Simulation summary

Task: estimate the HSE06 result for a pair made of Sr incorporated on the Hf sublattice and a Li interstitial in monoclinic HfO₂ (space group P2₁/c, no. 14) (charge 0, spin 1/2, about C1 symmetry, nucleus: Hf with 7 O at 2.02 to 2.70 Å and 1 Li at 2.57 Å, 2.7 Å from the atom with the most spin) (remark: this charge is never the stable one; the isotropic part lacks core polarization).
Answer: isotropic ¹⁷⁷Hf hyperfine coupling a -15.9 MHz and axial ¹⁷⁷Hf hyperfine coupling b (A∥ = a + 2b) -0.41 MHz